First-principles data

Crystal  Space group  Case  Method  Remark  Result
Ba2CuGe4Pt3  C222  substitutional nickel on the platinum site (Ni_Pt) (4-fold site), 1/9 substitution  MACE-MPA-0 (machine-learned potential)  -  substitution energy 0.9 eV
Ca3Pt4Si2  C2/m  -  optB88-vdW  doubtful: it includes the strain energy of another functional's geometry  energy of formation -1.0 eV/atom